First-principles data

| compound | symmetry | case | theory | calculated bandgap [eV] | expt. |
|---|---|---|---|---|---|
| Hf6PtP2 | P-62m | - | OFR2 | 0.0 | - |
| (110) Au₇Ag₂In₂ surface | C2/m | 6.2 Å film | HISS | 0.0 | - |
| PtTa₂Te₃Se₃ | Cm | - | hybrid DFT (HSE06) | 0.0 | - |
| CaRhCoP₂ | I4̄m2 | - | DFT (r2SCAN) | 0.0 | - |
| Hf₃Co | Cmcm | - | HSE12s | 0.0 | - |
| (001) ZrTa₅Ru₆ surface | P2/m | 13.6 Å film | hybrid DFT (HSE06) | 0.0 | - |
| Sr₃GeO | Pnma | - | DFT (PBEsol) | 0.3 | - |
| Rh₄Co | C2/m | - | hybrid DFT (HSE06) | 0.0 | - |
| (100) LaYBi surface | P4/nmm | 9.2 Å film | HISS | 0.0 | - |
| (100) ordered Mg₀.₄Hg₀.₂Zn₀.₄Se surface | I4̄m2 | 4.1 Å film | hybrid DFT (HSE06) | 2.7 | - |
| InCuHfSe₃ | P2₁/m | - | hybrid DFT (HSE06) | 0.9 | - |
| (010) Ag₂GeTe₃ surface | Cc | 13.3 Å film | DFT (PBEsol) | 0.4 | bulk Ag2GeTe3 (phase not stated): band gap 0.25 eV (electrical) |
| (112̄0) NiAl₅ surface | P3̄m1 | 5.6 Å film | hybrid DFT (HSE06) | 0.0 | - |
| (100) SrPd₂InSi surface | P4/nmm | 8.7 Å film | DFT (r2SCAN) | 0.0 | - |
| SrLaAgTe₃ | P2₁/m | - | r2SCANh | 1.6 | - |
| Pd2Bi | P-62m | (10-10) surface, 13.3 Å film | DFT (PBEsol) | 0.0 | bulk Pd2Bi (phase not stated): band gap 0 eV (a metal, no gap) |